Calculated properties

r2SCAN+U gives Cr2F5 (No. 15) a hole mass (at 21° from the normal to the bc plane) of 3.7 m_e.
r2SCAN meta-GGA gives NaRu(PO4)2 (R-3) a hole mass (in the ab plane) of 4.5 m_e and a hole mass (along c) of 23 m_e.
r2SCAN meta-GGA predicts that PdTl3Li3O8 (No. 166) has a hole mass (in the ab plane) of 2.6 m_e and a hole mass (along c) of 2.2 m_e.
r2SCAN+rVV10 gives In3Tl2RbCl6 (No. 12) a hole mass (at 13° from [101]) of 0.69 m_e, a hole mass (at 13° from [10−1]) of 0.80 m_e and a hole mass (along b) of 1.2 m_e.
r2SCAN+rVV10 gives HgLaCsS3 (No. 63) a hole mass (along b) of 1.6 m_e, a hole mass (along a) of 2.5 m_e and a hole mass (along c) of 3.6 m_e.
r2SCAN+U+rVV10 gives WSn2F8 (No. 12) a hole mass (at 7° from a) of 4.0 m_e, a hole mass (along b) of 7.5 m_e and a hole mass (at 7° from the normal to the ab plane) of 9.1 m_e.
r2SCAN+U+rVV10 predicts that TiInK2Cl6 (No. 2) has a hole mass (at 7° from [1−1−1]) of 2.7 m_e and a hole mass (at 6° from [1−11]) of 3.1 m_e.
r2SCAN+rVV10 gives C16H30NiO6 (No. 2) a hole mass (at 18° from b) of 34 m_e.
r2SCAN meta-GGA gives ScGa3N4 (Cm) a hole mass (along b) of 1.4 m_e, a hole mass (at 2° from a) of 1.5 m_e and a hole mass (at 2° from the normal to the ab plane) of 3.8 m_e.
r2SCAN+rVV10 gives C26H24CdF2N8O10 (No. 2) a hole mass (along [01−1]) of 2.8 m_e and a hole mass (at 12° from a) of 8.1 m_e.
r2SCAN meta-GGA gives BiSrO2Br (No. 63) a hole mass (along a) of 1.0 m_e and a hole mass (along c) of 4.5 m_e.
r2SCAN meta-GGA predicts that Hg2NaF5 (No. 63) has a hole mass (along c) of 1.6 m_e, a hole mass (along a) of 4.7 m_e and a hole mass (along b) of 15 m_e.
r2SCAN+U gives Cr2MnCsO8 (No. 2) a hole mass (along [110]) of 5.3 m_e and a hole mass (along [1−10]) of 24 m_e.
r2SCAN+rVV10 predicts that Mo3Se2S4 (No. 156) has a hole mass (in the ab plane) of 0.80 m_e and a hole mass (along c) of 2.4 m_e.
r2SCAN+rVV10 gives CdK3Cs3Cl8 (No. 166) a hole mass (in the ab plane) of 28 m_e and a hole mass (along c) of 32 m_e.
r2SCAN+U+rVV10 gives InCoRbCl6 (No. 5) a hole mass (along b) of 5.1 m_e and a hole mass (along a) of 6.6 m_e.